| Crystal | Space group | System | Functional | Result |
|---|---|---|---|---|
| Ti8SiC3 | R-3m, #166 | Hf substitutional on Ti (HfTi) (3-fold site), 1 out of 16 | PET-OMat-S (machine-learned potential) | substitutional energy -0.36 eV |
| CsKNiC4N4 | C2/c, #15 | neutral N vacancy (VN) (site 1 of 2), periodic cell with 44 atoms | r²SCAN | avg. 1NN radial relaxation around the defect (+ outward, − inward) -0.171 Å; maximum atomic displacement in the host lattice 1.395 Å |